Calculated properties

low-density a-InGaZnO4 (ρ = 5.53 g/cm³), Ga atom (bonded to 4 O; 3.86 Å from the defect) at an O vacancy holding two H (charge 0; as two H on metals; the missing O was bonded to 1 In, 1 Ga and 1 Zn; nearest metals Zn at 2.6 Å, In at 2.6 Å, Ga at 2.7 Å, Zn at 2.9 Å and Zn at 3.2 Å)
functional: DFT (r2SCAN)
remark: such values missed their lab check; a learned potential made the glass
⁷¹Ga quadrupole coupling constant (C_Q): 13.9 MHz
electric field gradient asymmetry parameter: 0.80